DFT results

| crystal | space group | case | theory | electronic density of states near the Fermi level (within about 0.4 eV) [states/eV per atom] |
|---|---|---|---|---|
| WMo5N6 | R32 | neutral Mo vacancy (VMo) (site 3 of 3), supercell size: 48 atoms | DFT-LDA | 0.496 |